DFT results

| crystal | space group | functional | DOS within ~0.4 eV of EF [states/eV per atom] |
|---|---|---|---|
| lithium zirconium selenide (LiZrSe2) | P-3m1 | rSCAN | 0.406 |
| 1T-TaTe2 | P-3m1 | SOGGA | 0.561 |